Computed values

At the anisotropic Eliashberg theory in r2SCAN level, YZrN2 (space group R-3m) shows a superconducting transition temperature from anisotropic Eliashberg theory in r2SCAN, including any correction for spin-orbit coupling of 2.0 K. At the DFT-HSE06 level, Er2CuGe4O12 (space group P-1, No. 2) (remark: 4f levels left out) shows a calculated band-gap energy of 4.44 eV. According to DFT-r2SCAN, rutile-type RuO2 has a shear modulus G of 109 GPa and a Young's modulus of elasticity of 288 GPa. According to r2SCAN+U, LiVSi2O6 pyroxene has a maximum local moment m_max of 1.50 Bohr magnetons, a μ_0M_s of 0.00 T and an E(lowest non-FM order) − E(FM) of -16 meV per magnetic atom. At the r2SCAN with the coupling to phonons level, SmRuGe (space group P4/nmm, No. 129) shows a linear specific heat coefficient γel (r2SCAN, incl. any SOC correction) of 7.04 mJ/(mol K²). At the r2SCAN+U level, 1T-Li2NiO2 shows a maximum local moment m_max of 1.69 Bohr magnetons, a μ_0M_s of 0.00 T and an E(lowest non-FM order) − E(FM) of -1 meV per magnetic atom. At the r2SCAN+rVV10 level, the CaLaGa3S7 (021) surface (space group Cmm2, No. 35) (remark: perhaps lowered by a distortion) shows a surface energy of 0.73 J m-2. At the DFT-r2SCAN level, Sc2MgO (space group R-3m, No. 166) shows a magnetic moment per atom of 0.00 μB/atom. At the rev-vdW-DF2 level, C2F4 (space group P21/c) shows a magnetic moment per atom of 0.00 μB/atom. According to r2SCAN+rVV10, the (11-20) surface of SiTe (space group R3m) has a surface energy of 0.47 J m-2. At the r2SCAN+rVV10 level, HgZnSn2Sb4 (space group I-4, No. 82) shows a magnetic moment per atom of 0.00 μB/atom. At the DFT-PBEsol level, LaNb2Ge2 (space group I4/mmm, No. 139) shows a shear modulus G of 46 GPa and a Young's modulus of elasticity of 122 GPa. According to DFT-r2SCAN, SrMg2UN4 (space group Fmm2, No. 42) has a calculated band-gap energy of 1.36 eV. According to DFT-HSE06, MgBe2Te3 (space group Cmc21, No. 36) has a formation energy from the elements of -0.65 eV/atom. According to r2SCAN, with independent particles, La3Bi7 (space group Cmmm, No. 65) has a thin-film extinction coefficient (k) at λ = 193 nm of 2.16, a n_film(193 nm) of 0.90 and a thickness giving an optical density (OD) of 3 at a wavelength of 193 nm of 53 nm. At the DFT-r2SCAN level, TiTa4Nb4 (space group I4/mmm, No. 139) shows a crystal density of 11.77 g/cm3, an energy relative to competing phases of 26 meV/atom, a cohesive energy (E_coh) of 6.89 eV/atom and a DOS(EF) of 1.32 per eV per atom. At the r2SCAN+rVV10 level, PrBi2O4Br (space group P4/mmm, No. 123) shows a crystal density of 8.10 g/cm3 and an energy relative to competing phases of -74 meV/atom. According to DFT-r2SCAN, the TaNb4Ge3 (001) surface (space group I4/mcm, No. 140) has a surface energy of 2.01 J m-2. According to AMSET without the carriers' screening of phonons (r2SCAN's bands fitted to HSE06's, with spin-orbit coupling), Be2Sn2AsP3 (space group C2, No. 5) has a p-type carrier mobility at 600 K computed with AMSET of 126 cm2/V·s, an AMSET thermopower at 600 K for 10¹⁹ cm⁻³ hole doping of 332 uV/K, an AMSET hole mobility along the second-best axis at 600 K of 118 cm2/V·s, a 1/τ_POP (holes, pure crystal, 600 K) of 33.5 per ps, a fraction of hole scattering due to polar phonons in the pure crystal at 600 K of 93 % and a p-type conductivity at p = 10¹⁹ cm⁻³ and 600 K (AMSET) of 125 S/cm. According to DFT-r2SCAN, Na2Au2Sn (space group C2/c, No. 15) has a magnetic moment per atom of 0.00 μB/atom. According to HSE06+D3, La2SeS2 (space group P-3m1, No. 164) has a magnetic moment per atom of 0.00 μB/atom. According to r2SCAN, harmonic, Nd6C3F2 (space group C2/m) (element: F) has a lowest zone-center optical phonon frequency from r2SCAN (imaginary modes shown as negative) of 99 1/cm, a highest Γ-point phonon frequency without LO-TO splitting (r2SCAN) of 429 1/cm, a softest cell-doubling zone-boundary phonon in r2SCAN (imaginary frequencies given as negative) of 38 1/cm, a frequency of the most unstable phonon mode from r2SCAN (negative, or 0 if all modes are stable) of 0 1/cm, an upper limit of the r2SCAN phonon spectrum of 472 1/cm and a phonon DOS centroid (r2SCAN) of 198 1/cm. According to DFT-r2SCAN, Mn5Ga2Si (space group Cmcm, No. 63) (remark: the magnetic order is undecided) has a maximum local moment m_max of 3.64 Bohr magnetons, a μ_0M_s of 0.00 T, a magnitude of the spin polarisation P at the Fermi energy of 0.00 % and an E(lowest non-FM order) − E(FM) of -3 meV per magnetic atom. At the r2SCAN+rVV10 level, MgZn4S5 (space group I-4) shows a shear modulus G of 31 GPa and a Young's modulus of elasticity of 82 GPa.